Simulation summary

formula, space group, theory, remark, result, observed
holmium phosphate, I41/amd, revPBE+D3, -, highest phonon at Γ with LO-TO splitting 1155 cm⁻¹, -
scheelite SrWO4, I41/a, HSEsol, -, highest phonon at Γ with LO-TO splitting 965 cm⁻¹, -
cassiterite (tin dioxide), -, "PBEsol, harmonic, on the crystal relaxed again in that", -, highest phonon at Γ with LO-TO splitting 733 cm⁻¹, -
Nb3Br8, R-3m, r2SCAN, with PBEsol+U's ε∞, highest phonon at Γ with LO-TO splitting 303 cm⁻¹, -
cubic spinel cadmium chromite, -, revPBE, -, highest phonon at Γ with LO-TO splitting 630 cm⁻¹, -
LiTi2O4 spinel, -, PBE+D3, "the same as without the splitting, since it is a metal in PBE+D3", highest phonon at Γ with LO-TO splitting 629 cm⁻¹, -
bismoclite (bismuth oxychloride), -, PBE, -, highest phonon at Γ with LO-TO splitting 510 cm⁻¹, -
iron phosphorus trisulfide, C2/m, AM05, "it relaxed far from the starting structure; the same as without the splitting, since it is a metal in AM05", highest phonon at Γ with LO-TO splitting 559 cm⁻¹, -
pyrochlore yttrium dititanate, -, "PBEsol, harmonic, on the crystal relaxed again in that", -, highest phonon at Γ with LO-TO splitting 772 cm⁻¹, -
β-silver molybdate, -, revPBE+D3, D3 may have made this false, highest phonon at Γ with LO-TO splitting 843 cm⁻¹, -
lanthanum vanadate, P21/c, RPBE, -, highest phonon at Γ with LO-TO splitting 887 cm⁻¹, -
Li3NiCoMnO6, C2, revPBE, -, highest phonon at Γ with LO-TO splitting 602 cm⁻¹, -
zinc chromite, Fd-3m, PBE, -, highest phonon at Γ with LO-TO splitting 645 cm⁻¹, -
Cs2HfF6, P-3m1, PBE, -, highest phonon at Γ with LO-TO splitting 555 cm⁻¹, -
sulvanite (Cu3VS4), -, RPBE, -, highest phonon at Γ with LO-TO splitting 436 cm⁻¹, -
scheelite-type BaMoO4, I41/a, PBEsol, -, highest phonon at Γ with LO-TO splitting 899 cm⁻¹, -
CdCl2, R-3m, PBEsol, -, highest phonon at Γ with LO-TO splitting 231 cm⁻¹, -
chalcostibite copper antimony disulfide, -, revPBE+D3, -, highest phonon at Γ with LO-TO splitting 364 cm⁻¹, -
inverse spinel magnesium ferrite, Imma, vdW-DF3-opt2, "the same as without the splitting, since it is a metal in vdW-DF3-opt2", highest phonon at Γ with LO-TO splitting 619 cm⁻¹, -
huebnerite manganese tungstate, -, PBEsol, -, highest phonon at Γ with LO-TO splitting 784 cm⁻¹, -
wolframite-type nickel tungstate, -, "PBEsol, harmonic, on the crystal relaxed again in that", -, highest phonon at Γ with LO-TO splitting 823 cm⁻¹, -
BiCu3S3, P212121, RPBE, -, highest phonon at Γ with LO-TO splitting 311 cm⁻¹, -
covellite copper(II) sulfide, P63/mmc, optB86b-vdW, "the same as without the splitting, since it is a metal in optB86b-vdW", highest phonon at Γ with LO-TO splitting 431 cm⁻¹, -
delafossite CuGaO2, R-3m, PBE+D3, -, highest phonon at Γ with LO-TO splitting 727 cm⁻¹, -
monoclinic gallium telluride, -, r2SCAN+D4, -, highest phonon at Γ with LO-TO splitting 285 cm⁻¹, -
rubidium hexafluorozirconate, P-3m1, revPBE, -, highest phonon at Γ with LO-TO splitting 539 cm⁻¹, -
cubic chromium nitride, -, vdW-DF3-opt2, "the same as without the splitting, since it is a metal in vdW-DF3-opt2", highest phonon at Γ with LO-TO splitting 547 cm⁻¹, -
Nb2AlC MAX phase, P63/mmc, r2SCAN+rVV10, "the same as without the splitting, since it is a metal in r²SCAN+rVV10", highest phonon at Γ with LO-TO splitting 640 cm⁻¹, -
potassium chromate, Pnma, PBE, -, highest phonon at Γ with LO-TO splitting 956 cm⁻¹, -
rock-salt magnesium sulfide, -, r2SCAN, -, highest phonon at Γ with LO-TO splitting 407 cm⁻¹; LO phonon at Γ 407 cm⁻¹, zone-centre LO phonon 430 cm⁻¹ (NaCl type)
NaCl-type rubidium bromide, -, HSEsol, -, highest phonon at Γ with LO-TO splitting 125 cm⁻¹; LO phonon at Γ 125 cm⁻¹, zone-centre LO phonon 127 cm⁻¹ (infrared reflectivity oscillator fit)
CoTiO3, R-3, RPBE, -, highest phonon at Γ with LO-TO splitting 663 cm⁻¹, -